DFT results

Q: What does r2SCAN+rVV10 give for Bi3O2ClF4 (P-1)?
A: The ΔHf is -2.0 eV/atom.